Computed values

Calculations on Pb substituting for Tl (site 2 of 2) in YTl2InBr6 (R3) (1 in 6) with TASK yield a net spin moment of the cell of 1 μB and a largest spin moment on one atom of 0.263 μB.

With DFT (r2SCAN), we obtain for Cu5Sb (C2/m) a formation energy of 0.1 eV per atom.

Calculations on Hf at the La position (site 2 of 2) in La6P5S (C2/m) (1-in-18 replacement) with hybrid DFT (HSE06) (remark: doubtful) yield a substitution energy of 1.8 eV.

With MN12-SX, we obtain for Pb3Hg3SeTe5 (Cm) a calculated band gap of 1.1 eV.